With r2SCAN+rVV10, we obtain for P63/mmc Ti(0001) on I41/amd BaCu2O2(100) a shortest interatomic distance across the interface of 1.91 Å and an interface dipole barrier of 2.58 eV. With r2SCAN+rVV10, we obtain for P63/mmc Ti3AlC2(0001) on P-3m1 Tm2O2S(0001) (remark: this method failed a lab check: work of separation) a work of separation of 1.55 J m-2. Calculations on Sn in place of Ga or In at the interface of In0.5Ga0.5P on GaAs(001) (1.56×10¹⁴ per cm²) with DFT-r2SCAN yield an energy of segregation to the interface from within GaAs of -0.07 eV, an energy of segregation to the interface from within In0.5Ga0.5P of -0.09 eV and a partitioning energy (bulk In0.5Ga0.5P minus bulk GaAs) of 0.02 eV. With DFT-r2SCAN, we obtain for Hf3Ni on an a-HfO2 substrate (remark: a learned potential made the glass) a metal work function after separation from the dielectric of 3.625 eV and an unrelaxed work of separation of 3.777 J m-2. Calculations on Bi2Se3(0001) (R-3m) with a LaRh2(111) (Fd-3m) overlayer with r2SCAN+rVV10 with HSE06 band edges (remark: this method failed a lab check: a barrier's change between two metals on one substrate) yield a Schottky barrier height for holes of 0.69 eV. With r2SCAN+rVV10, we obtain for P63/mmc Ti3AlC2(0001) on I-42d CuAlS2(101) a shortest interatomic distance across the interface of 2.36 Å and an interface dipole barrier of 0.41 eV. With r2SCAN+rVV10, we obtain for Fd-3m Ti2C(100) on P63/mmc NiSb(10-11) a work of separation of 3.04 J m-2, a shortest interatomic distance across the interface of 1.88 Å and a Φ(film) − Φ(substrate) of -0.56 eV. With r2SCAN+rVV10, we obtain for CaZrO3(010) (Pnma) deposited on NiSi2(110) (Fm-3m) (remark: this method missed its lab check) an out-of-plane static permittivity of the film's bulk crystal of 49.4 and a bulk ε∞ of the film material along the surface normal of 4.23.